| crystal | space group | case | method | remark | result |
|---|---|---|---|---|---|
| YZn3Al2 | P6/mmm | - | HSE06 | - | calculated Eg 0.0 eV |
| Al3P2As | P3m1 | under biaxial strain of +1.5% in the (0001) plane | PBEsol | - | E_strain 5.115 meV atom⁻¹; avg. in-plane stress (+ = tension) 2.544 GPa |
| MgTiAu2 | P63/mmc | - | PBEsol | - | frequency of the lowest Γ-point optical mode (negative values denote imaginary frequencies) 34.77 1/cm |
| HgZn2In2O6 | R3m | - | HSE06 | - | crystallographic density Dx 7.281 g/cm3; average distance from each atom to its closest neighbor 2.045 Å; lattice parameter along the a axis 3.446 Å; lattice parameter c 43.72 Å; mean distance between the mercury site and the 4 closest atoms 2.236 Å |
| Ba2Ag2S2Se | C2/m | under biaxial strain of +1.5% in the (001) plane | PBEsol | without LO-TO splitting | ω_max(Γ) 230 1/cm |
| Ba2MgP2 | Cmc21 | - | PBEsol | doubtful | static dielectric constant 17 |
| Cs2KOI | P4/mmm | - | r2SCAN | - | enthalpy of formation -1.4 eV atom⁻¹ |
| AlSe | R-3m | - | PET-OMAD-S+D3(BJ) (machine-learned potential) | - | frequency of the lowest Γ-point optical mode (negative values denote imaginary frequencies) 35.55 1/cm; directionally averaged lattice thermal conductivity κL at 300 K 9.910 W/mK; lattice contribution to the thermal conductivity normal to the c axis at 300 K 13.72 W/mK; c-axis phonon thermal conductivity κph at T = 300 K 2.285 W/mK; average lattice thermal conductivity of the isotopically pure crystal at 300 K 10.37 W/mK |